When wurtzite GaN with Y on 33.3% of the cation sites ((0001) film at -1% biaxial strain, one quasi-random Ga32Y16N48 cell) is calculated with r2SCAN+rVV10, the Bader charge of Ga (average) is 1.62 e, the Bader charge of Y (average) is 1.97 e and the Bader charge of N (average) is -1.74 e.
When GaN with 33.3% cation-site Gd doping in the layered-hexagonal (h-BN-type) phase, layers held planar (no applied stress, one SQS realization with cell contents Ga32Gd16N48) is calculated with r2SCAN+rVV10, the Bader charge of Ga (average) is 1.61 e, the Bader charge of Gd (average) is 1.90 e and the Bader charge of N (average) is -1.71 e.
We ran r2SCAN+rVV10 on wurtzite GaN with La on 16.7% of the cation sites ((0001) film at -1% biaxial strain, one quasi-random Ga40La8N48 cell) and found that its Bader charge of Ga (average) is 1.63 e, its Bader charge of La (average) is 1.84 e and its Bader charge of N (average) is -1.67 e.
We ran r2SCAN+rVV10 on indium-doped wurtzite GaN (25% of cation sites) (no applied stress, one SQS realization with cell contents Ga36In12N48) and found that its Bader charge of Ga (average) is 1.66 e, its Bader charge of In (average) is 1.57 e and its Bader charge of N (average) is -1.64 e.
We ran r2SCAN+rVV10 on wurtzite GaN alloyed with Zn and Hf at 4.17% and 4.17% of the cation sites, respectively (no applied stress, one SQS realization with cell contents Ga44Zn2Hf2N48) and found that its Bader charge of Ga (average) is 1.67 e, its Bader charge of Zn (average) is 1.11 e, its Bader charge of Hf (average) is 2.34 e and its Bader charge of N (average) is -1.67 e.
We ran r2SCAN+rVV10 on boron-doped wurtzite GaN (4.17% of cation sites) ((0001) film, biaxial strain ε = +1%, one quasi-random cation arrangement in a Ga46B2N48 cell) and found that its Bader charge of Ga (average) is 1.66 e, its Bader charge of B (average) is 2.19 e and its Bader charge of N (average) is -1.68 e.
We ran r2SCAN+rVV10 on planar-constrained hexagonal h-GaN with 4.17% of the cations replaced by Mg and 4.17% by Zr (no applied stress, one SQS realization with cell contents Ga44Mg2Zr2N48) and found that its Bader charge of Ga (average) is 1.70 e, its Bader charge of Mg (average) is 1.71 e, its Bader charge of Zr (average) is 2.34 e and its Bader charge of N (average) is -1.73 e.
We ran r²SCAN on amorphous gallium-zinc oxide with a cation ratio of Ga:Zn = 1:1 (remark: a learned potential made the glass) and found that its average Bader charge on Ga atoms is 1.95 e, its average Bader charge on Zn atoms is 1.32 e and its average Bader charge on O atoms is -1.31 e.
When layered hexagonal (held flat) Al0.67Sc0.33N with Ga on 50% of the cation sites (stress-free, one quasi-random Ga24Sc16Al8N48 cell) is calculated with r2SCAN+rVV10, the Bader charge of Ga (average) is 1.68 e, the Bader charge of Al (average) is 2.50 e, the Bader charge of Sc (average) is 1.89 e and the Bader charge of N (average) is -1.89 e.
When Be-substituted wurtzite GaN, 12.5% on cation sites, with 4.17% of N sites vacant to compensate (no applied stress, one SQS realization with cell contents Ga42Be6N46) is calculated with r2SCAN+rVV10, the Bader charge of Ga (average) is 1.65 e, the Bader charge of Be (average) is 1.72 e and the Bader charge of N (average) is -1.73 e.
When Ca/Zr co-doped zinc-blende GaN (16.7% Ca and 16.7% Zr, as fractions of cation sites) (no applied stress, one SQS realization with cell contents Ga32Ca8Zr8N48) is calculated with r2SCAN+rVV10, the Bader charge of Ga (average) is 1.61 e, the Bader charge of Zr (average) is 2.25 e, the Bader charge of Ca (average) is 1.45 e and the Bader charge of N (average) is -1.69 e.
When GaN with 33.3% cation-site Er doping in the layered-hexagonal (h-BN-type) phase, layers held planar (no applied stress, one SQS realization with cell contents Ga32Er16N48) is calculated with r2SCAN+rVV10, the Bader charge of Ga (average) is 1.63 e, the Bader charge of Er (average) is 1.92 e and the Bader charge of N (average) is -1.73 e.
We ran r2SCAN+rVV10 on wurtzite GaN alloyed with Ca and Ti at 16.7% and 16.7% of the cation sites, respectively ((0001) film, biaxial strain ε = +2%, one quasi-random cation arrangement in a Ga32Ca8Ti8N48 cell) and found that its Bader charge of Ga (average) is 1.63 e, its Bader charge of Ca (average) is 1.46 e, its Bader charge of Ti (average) is 2.03 e and its Bader charge of N (average) is -1.67 e.
We ran r2SCAN+rVV10 on rock salt GaN whose anion sites are 12.5% O and whose cation sites are 4.17% vacant, the vacancies compensating the O (Ga46N42O6 periodic cell, no epitaxial constraint, relaxed lattice) and found that its Bader charge of Ga (average) is 1.77 e, its Bader charge of N (average) is -1.74 e and its Bader charge of O (average) is -1.37 e.
We ran r2SCAN+rVV10 on zinc blende GaN with Mg on 8.33% of the cation sites and Nb on 4.17% of the cation sites (stress-free, one quasi-random Ga42Mg4Nb2N48 cell) and found that its Bader charge of Ga (average) is 1.64 e, its Bader charge of Nb (average) is 2.36 e, its Bader charge of Mg (average) is 1.69 e and its Bader charge of N (average) is -1.68 e.
When Ti-doped zinc-blende GaN (18.8% of cation sites) with 6.25% compensating cation vacancies (no applied stress, one SQS realization with cell contents Ga36Ti9N48) is calculated with r2SCAN+rVV10, the Bader charge of Ga (average) is 1.65 e, the Bader charge of Ti (average) is 2.02 e and the Bader charge of N (average) is -1.62 e.